Compound; Case; Method; Remark; Result
gallium zinc oxide (amorphous, 2 Ga per 1 Zn); "O atom (bonded to 2 Ga and 1 Zn; 3.83 Å from the defect) at interstitial H (charge +1; as a hydroxyl; nearest metals Ga at 2.4 Å, Zn at 2.5 Å, Ga at 2.5 Å, Ga at 2.6 Å and Zn at 3.3 Å)"; HSE06 on r2SCAN geometries; "such values missed their lab check; a learned potential made the glass"; ¹⁷O QCC (C_Q) 5.34 MHz
indium gallium oxide (amorphous, 1 In per 5 Ga); "O atom (bonded to 1 In and 2 Ga; 3.21 Å from the defect) at an O vacancy (charge +2; the missing O was bonded to 1 In and 2 Ga; nearest metals Ga at 1.7 Å, Ga at 2.3 Å, In at 2.5 Å, Ga at 3.0 Å and Ga at 3.2 Å)"; r²SCAN; "such values missed their lab check; a learned potential made the glass; the sign means little, as η is near 1"; "¹⁷O QCC (C_Q) -4.68 MHz; EFG asymmetry parameter η 0.94"